Simulation summary

Crystal, System, Functional, Remark, Result
elementary step CH3CHCHCH2* + * → CH2CHCHCH2* + H* on Ir(100), -, rev-vdW-DF2, not checked against measurements, reaction energy for separately adsorbed reactants and products -0.65 eV
SiI3(ads) → SiI2(ads) + I(ads) on CoSi2(110) with mixed Co/Si termination, -, rev-vdW-DF2, not checked against measurements; an adsorbate has partly split, reaction energy for separately adsorbed reactants and products -0.35 eV
OH-terminated amorphous SiO2 (4.1 OH nm⁻²), "reaction O-H* + O-Zr(OH)3* → (O)2Zr(OH)2* + H2O (condensation; following O-H* + ZrCl4 → O-ZrCl3* + HCl and then O-ZrCl3* + H2O → O-ZrCl2(OH)* + HCl and then O-ZrCl2(OH)* + H2O → O-ZrCl(OH)2* + HCl and then O-ZrCl(OH)2* + H2O → O-Zr(OH)3* + HCl; the grafted Zr is bonded to one O and one OH of the surface), periodic cell with a 1.45 nm² cross section", rev-vdW-DF2//r2SCAN+rVV10, not checked against measurements; may be largely strain; one patch of a glass that a learned potential made, ΔE_rxn (to separated products) 0.45 eV; reaction energy with the products still adsorbed 0.00 eV; energy cost of releasing the product molecule from the surface into the gas phase 0.45 eV
the reaction Al(CH3CH(CH2)CH3)(EtCp)* → Al(CH3CH(CH2)CH3)* + (EtCp)* on Al/Ru-terminated RuAl(110), -, RPBE//rev-vdW-DF2, "this method puts whole depositions too far uphill; an adsorbate's ring lies on the surface, and has nearly left its metal", reaction energy for separately adsorbed reactants and products -0.62 eV
the reaction CH3CH2OH* → CH2CH2OH* + H* on Ru(0001) precovered with 1.3 cod per nm², "1.59 nm² cell, cod: 1,5-cyclooctadiene", optB88-vdW//rev-vdW-DF2, not checked against measurements, reaction energy for separately adsorbed reactants and products 0.00 eV
"CH3C(CH)N* → CH2C(CH)N* + H*, Al/Cu-terminated θ-CuAl2(101)", -, r2SCAN+rVV10//rev-vdW-DF2, not checked against measurements; the surface itself rearranges, reaction energy for separately adsorbed reactants and products 0.17 eV
(2×1)-reconstructed Si(100) carrying one F on every dimer atom, "etch step Cl(g) → Cl (on the site's own Si), with the surface's Si-Si parted (the first reaction of Cl• near the Si-Si dimer bond of (*Si)2(*SiF)SiF), lateral cell area of 1.18 nm²", rev-vdW-DF2//r2SCAN+rVV10, not checked against measurements; the path was followed in a higher electronic state; without the halogen atom's spin-orbit coupling, reaction energy referenced to the separated reactants -1.86 eV
reaction BH3* + Cl* → BH2* + HCl* on Mo(321) precovered with 7.2 Cl per nm², simulation cell of 1.11 nm² in the surface plane, optB88-vdW//rev-vdW-DF2, "not checked against measurements; the layer rearranges into a higher form than its reference, and a lower one may exist", reaction energy for separately adsorbed reactants and products 1.47 eV
Ta(CH3O)4(NH)* → Ta(CH3O)4* + NH* on the N-terminated ε-TaN(10-11) surface, -, r2SCAN+rVV10//rev-vdW-DF2, this method puts whole depositions too far uphill, reaction energy for separately adsorbed reactants and products -0.96 eV
H/Si0.5Ge0.5(100)-(2×1) at a coverage of one H on each dimer atom, "etch step (*Ge)(*Si)(*SiH)GeH + H2O2(g) → (*Ge)(*Si)GeH(OH) + *SiH(OH) (H2O2 breaking the Ge-Si dimer bond), reacting Ge with initial Ge–H 1.54 Å, Ge–Si 2.40 and 2.46 Å and Ge–Ge 2.44 Å, 2.46 Å bond cleaved, 1.22 nm² supercell", r2SCAN+rVV10, not checked against measurements; one random arrangement of the alloy, ΔE_rxn from isolated reactants to product -4.68 eV
"clean In2O3(111), bixbyite (D5_3) structure", "ligand transfer O* + SOF2 → O-SOF* + F*, which hands F to a top In atom (originally bonded to 5 O), lateral cell area of 1.78 nm²", ωB97M-V//r2SCAN+rVV10, not checked against measurements; a halogen has also taken the site of a surface O, "lowest reaction energy found among the sites, separated reactants to product -2.31 eV"
reaction Ni(Me-amd)* + H* → Ni* + HMe-amd* on Ni/Si-terminated NiSi(010) (axes b < a < c), "HMe-amd: N,N'-dimethylacetamidine, Me-amd: N,N'-dimethylacetamidinate", r2SCAN+rVV10//rev-vdW-DF2, this method puts whole depositions too far uphill, reaction energy for separately adsorbed reactants and products 0.34 eV